(001)-oriented polar orthorhombic ZrO₂ (space group Pca2_1) between short-circuited titanium-terminated TiN(111) electrodes, 8 cation planes thick, rock-salt TiN strained to fit the film, abrupt single-domain model, polarization counted from cubic fluorite, with 1/2 O added and 1/2 H added for each outermost cation at its top interface, polarized away from the top interface | PBEsol with a finer k-mesh on r²SCAN+rVV10 geometries (remark: not checked against measurements; includes any change in the interface's reconstruction) | interfacial OH formation energy relative to the stoichiometric interface, with O₂ and H₂ at 0 K and no corrections: -5.53 eV per OH added
unsupported 5-cation-layer (101) slab cleaved from ferroelectric o-HfO₂ (Pca21), polar axis ∥ c, adsorbate-free | r²SCAN+rVV10 (remark: not checked against measurements; it may have no barrier to the lower form; only metastable) | polar displacement of cations relative to anions at the film center, toward the positive surface: 0.074 Å
an O vacancy near the interface of amorphous Al2O3 on amorphous SiO2, 5.2 Å into the amorphous Al2O3 from interface 1 | r²SCAN (remark: one site in one model; a metastable level in HSE06; the glass itself may hold the carrier; the same calculation in HSE06 missed its lab check) | E(-1/-2) − EV, with EV of amorphous Al₂O₃: 4.04 eV
tellurobismuthite (bismuth telluride), P in an interstitial position (Pᵢ) | r²SCAN+rVV10 | Bader charge of the P atom in charge state +3: 0.02 e | Bader charge of the P atom in charge state -1: -0.53 e